Calculated properties

Within PBEsol, rhombohedral Sn$_6$NO (R$\bar{3}$, No. 148) is found to have a volume of 21.1 Å3/atom. tetragonal InAgAu$_2$ (I4/mmm, No. 139) (on the lattice of Au2CuIn) was studied in r2SCAN, where its calculated band-gap energy equals 0.00 eV.